tetragonal ZnRuPd₆ (P4/mmm, No. 123)
functional: optPBE-vdW
calculated bandgap energy: 0.00 eV

tetragonal ScRuZn₅ (P4/mmm, No. 123), -1.2% equibiaxial strain in (001)
functional: MS-PBEl
remark: doubtful: the differences between the cells may be largely numerical noise or rounding
energy difference ΔE with respect to the unstrained lattice: 0.467 meV per atom
average in-plane stress (tensile positive): -1.426 GPa